Simulation summary

Formula & Space group & Theory & Interband ε2 (3 eV) & Interband ε2 (5 eV) \\
\hline
SmYbSe$_3$ & #63 & r2SCAN+rVV10 & 2.2 & 10 \\